Formula	Symmetry	Theory	Remark	Energy of mixing from LaGaO3 and LaInO3 in the R-3c structure [meV/atom]
La2InGaO6	R-3, no. 148	SevenNet-0 (machine-learned potential)	doubtful: the cell and its end members may not have kept one structure	10.09